- interstitial H in amorphous In-W-O with an In/W atomic ratio of 14/1, E_F − E_CBM = 0, Δμ = 0 with respect to ½H2: hybrid DFT (HSE06) (remark: a learned potential made the glass; not checked against measurements; single trapped electrons weren't searched, and may be lower in hybrids) standard deviation of the formation energy over sites, charge state +1 0.25 eV, standard deviation σ of the site-resolved formation energies at charge -1 (hydridic H only at charge -1) 0.22 eV
- H_i in a-SnO2, E_F − E_CBM = 0, Δμ = 0 with respect to ½H2: HISS (remark: a learned potential made the glass; not checked against measurements; some of its traps are shallow in r2SCAN, and may ionise in a larger cell) standard deviation of the formation energy over sites, charge state -1 0.50 eV
- O-site vacancy in 2:1 Sn:Zn amorphous oxide (cation atomic ratio), E_F − E_CBM = 0, Δμ = 0 with respect to ½O2: HISS (remark: a learned potential made the glass; not checked against measurements) standard deviation of the formation energy over sites, charge state +2 0.73 eV
- nitrogen incorporated in place of oxygen in an amorphous In-Ga-O network (In-to-Ga ratio of 1 to 5), Fermi level at the conduction-band minimum, relative to ½N2 and ½O2: DD-PBE0 (remark: a learned potential made the glass; not checked against measurements, and a related check on crystals missed; a single hole may be bound too weakly) standard deviation of the formation energy over sites, charge state 0 0.22 eV